Calculated properties

*AlH3F → *AlH3 + *F on Al3Ta(110) (Al-terminated)
functional: optB88-vdW//rev-vdW-DF2
remark: this method puts whole depositions too far uphill
reaction energy (each species adsorbed separately): 0.00 eV